rutile TiO2, (110) film at 0% biaxial strain, space group I212121 / PBEsol (remark: not checked against measurements; its symmetry isn't settled) / calculated VBM–CBM gap 1.87 eV
AuLiSn (space group #194), r2SCAN structure / LAK + Boltzmann transport with a constant relaxation time (remark: the same calculation in r2SCAN missed its lab check on Hall coefficients for a constant mean free path) / low-field ordinary Hall constant at 295 K for a field applied along the a direction (positive if hole-like) 1.68 ×10⁻¹⁰ m³/C / 295 K low-field ordinary Hall coefficient (B along c, electrons negative, holes positive) 6.13 ×10⁻¹⁰ m³/C / ordinary ⟨RH⟩ (295 K, B → 0, orientation average) 3.16 ×10⁻¹⁰ m³/C
gaseous SnCl(OEt), name: chloro(ethoxo)tin / ωB97M-V//ωB97X-D3(BJ) / E(cation//cation) − E(cation//neutral) -0.60 eV / energy change of the anion on relaxation from the neutral geometry -0.22 eV
Al3O3N (amorphous), reaction Al-N + H2O → Al-OH + H-N of one molecule with one Al-N bond, at one 1.82 Å bond picked as typical, with the attacked Al bonded to 2 O and 2 N, and the leaving N to 4 Al at angles of 106°, 115° and 127° to the bond / r2SCAN on r2SCAN+rVV10 geometries (remark: the same calculation in r2SCAN+rVV10 missed its lab check on reaction energies; a learned potential made the glass; other bonds change too; the search is unsure in glasses with a metal; the attacked bond doesn't fully break) / reaction energy relative to the gas-phase molecule and the pristine glass (negative = exothermic) 0.25 eV
polar orthorhombic (space group No. 29) HfO2 co-substituted with Al (3.12% of cation sites) and Gd (3.12% of cation sites) plus compensating O-site vacancies (1.56% of O sites), stress-free, one quasi-random Hf30AlGdO63 cell, uniform polarization reversal with the polar and spacer layers swapping roles / r2SCAN+rVV10 (remark: this method missed its lab check; another path to the same state is lower; real films switch at far lower fields) / Ec (intrinsic, max. path slope, forward) 15.5 MV/cm / intrinsic coercive field for backward switching, from the steepest slope of the energy path 12.1 MV/cm
amorphous InGaZnO4 of low density (4.75 g/cm³), O atom (bonded to 2 Ga and 1 Zn; 3.03 Å from the defect) at interstitial H (charge -1; as H on metal; nearest metals In at 1.7 Å, Ga at 2.8 Å, Ga at 3.5 Å and Zn at 3.7 Å) / LAK on r2SCAN geometries (remark: such values missed their lab check; a learned potential made the glass; usually not the lowest form at this charge) / C_Q(¹⁷O) 5.51 MHz
Si(100)-(2×1), with one OH and one H on each dimer, and every OH on the same side of the row, recoil ejection of Si(OH) from the surface, kick along the outward normal to the group Si(OH) as a whole, which has 3 Si-Si bonds to the surface and whose Si lies 2.04 Å below the highest atom, 1.18 nm² cell at 0 K, one trajectory after a recoil of 8.674 eV / r2SCAN molecular dynamics / force pulling the Si(OH) fragment back toward the surface at 101.46 fs 0.67 eV/Å / force pulling the Si(OH) fragment back toward the surface at 127.64 fs 0.48 eV/Å
bixbyite In2O3, N–F defect pair (N_{O}–F_{O}), charge 0, C1 symmetry, atom: the defect's N, with 4 In as neighbours / r²SCAN / Einstein wavenumber ν̃_E in the stiffest direction with the remaining atoms held fixed 641 cm⁻¹ / Einstein wavenumber along the intermediate principal axis (all other atoms fixed) 553 cm⁻¹ / single-atom vibrational frequency in the softest direction with all other atoms frozen 497 cm⁻¹
the gas-phase dissociation CHF2CF2CHF2⁺ → CHF2CF2CF2 + H⁺, parent molecule: 1,1,2,2,3,3-hexafluoropropane / ωB97M-V//ωB97X-D3(BJ) (remark: not checked against measurements) / dissociation energy at 0 K 6.36 eV
reaction Ru(EtCp)* → Ru(cyclo[C(CHCH3)CHCHCHCH])* + H* on Al-terminated RuAl(100) / optB88-vdW//rev-vdW-DF2 (remark: the same calculation in rev-vdW-DF2 missed its lab check) / ETS − EIS, with the adsorbed reactant as initial state 1.18 eV
initially bare m-HfO2(-111) after adsorption of 5.3 HBr/nm², 1.31 nm² cell / r2SCAN+rVV10 (remark: a rebuilt layer, which a real surface needn't reach; from a provisional projection) / initial mean ICOHP of intact O–Hf backbonds, surface O later bonded to 1 added H -5.44 eV / mean ICOHP of the intact O–Hf back bonds after modification, for surface O bonded to 1 added H -3.71 eV
methylated a-SiO2 (SiOCH model) with 2.8 Si-CH3 and 1.4 OH per nm², reaction O-H* + SiMe2(C2H4CF3)(NMe2) → O-SiMe2(C2H4CF3)* + HNMe2 (SiMe2(C2H4CF3)(NMe2) = (dimethylamino)dimethyl(3,3,3-trifluoropropyl)silane), 1.45 nm² cell, gas at 10 Pa / transition-state theory on ωB97M-V//r2SCAN+rVV10 (remark: r2SCAN+rVV10 missed its lab check on sticking probabilities; one patch of a glass that a learned potential made; the slab may have a lower form) / Arrhenius activation energy referenced to the adsorbed state at 250 °C 0.50 eV / common logarithm of the forward reaction rate coefficient (per second, from the adsorbed state) at 250 °C 6.5 / decadic logarithm of the reverse reaction rate constant, k in s⁻¹, at 250 °C -1.4 / log10 of the reactive sticking coefficient at 250 °C -4.5
hydroxylated β-Ga2O3(010), with 5.8 terminal OH and 5.8 bridging OH per nm², etch step HBr(g) → Br (on 1 Ga) + H (on 1 OH) (HBr splitting its H-Br bond, starting over Ga and O), 1.37 nm² cell / r2SCAN+rVV10 (remark: not checked against measurements; no saddle was found; the barrier from the intact adsorbed state is unknown) / energy barrier measured from the path's initial state 0.00 eV
clean copper (111) surface, reaction Hf(OtBu)4 → C16H35HfO4* + H* (by C-H scission; Hf(OtBu)4 = tetrakis(tert-butoxo)hafnium) at a full inhibitor layer of pyridine (bound by pyridine → C5H4N* + ½ H2; 4.7 per nm²), 1.48 nm² cell / optB88-vdW//r2SCAN+rVV10 (remark: not checked against measurements; a higher saddle may lie on the way; the inhibitors move aside, over an unknown barrier) / transition-state energy relative to the separated reactants 2.26 eV / energy barrier with respect to the adsorbed state 3.43 eV / change in transition-state energy due to the inhibitor (inhibited − uninhibited, most favorable site on each) 2.11 eV
wurtzite GaN with Be on 16.7% of the cation sites and Si on 16.7% of the cation sites, stress-free, one quasi-random Ga32Be8Si8N48 cell / LDA (remark: not checked against measurements) / unit-cell parameter a 3.060 Å / c-axis lattice parameter 4.981 Å
clean ruthenium (0001) surface, reaction RuCp2 → C10H9Ru* + H* (by C-H scission; RuCp2 = bis(cyclopentadienyl)ruthenium) at a full inhibitor layer of acetylacetone (enol) (bound by Hacac → C5H7O2* + ½ H2; 2.5 per nm²), 1.57 nm² cell / rev-vdW-DF2//r2SCAN+rVV10 (remark: not checked against measurements; the inhibitors move aside, over an unknown barrier) / transition-state energy relative to the separated reactants 0.78 eV / energy barrier with respect to the adsorbed state 1.49 eV / change in transition-state energy due to the inhibitor (inhibited − uninhibited, most favorable site on each) 2.50 eV / reaction energy from the separated reactants to the adsorbed products 0.47 eV